Q: What does r2SCAN on r2SCAN+rVV10 geometries give for a C atom (in C12H34N4Zr; bonded to 3 H and C; C-C 1.53 Å; one of 3 alike) of reacted Zr(NEtMe)4 (turned into C12H34N4Zr (with H2 from the slab, on O)) on α-cristobalite SiO2(101) slab with single (Q3) silanols at a coverage of 4.9 nm⁻² (adsorbate coverage of 0.61 per nm²) (remark: other products may be lower)?
A: The Bader effective charge of carbon in the ground state is 0.02 e, the QTAIM charge of C in the presence of the core hole, including the hole's charge is -1.10 e, the change in adsorbate Bader electron population from the ground state to the core-hole state (overestimates electron transfer) is 0.09 and the range of initial-state C 1s core-level shifts among like atoms (max − min) is 0.25 eV.